rutile tin dioxide (space group P4$_2$/mnm), Ta$_{\mathrm{Sn}}$–V$_{\mathrm{Sn}}$ pair, charge -2, spin 1/2, about C1 symmetry, nucleus: Sn with 6 O at 2.05 to 2.08 Å, 3.98 Å from the atom with the most spin by DD-PBE0 on HSE06 geometries (remark: the isotropic part lacks core polarization) => isotropic ¹¹⁹Sn hyperfine coupling a 21.6 MHz, axial ¹¹⁹Sn hyperfine coupling b (A∥ = a + 2b) -0.28 MHz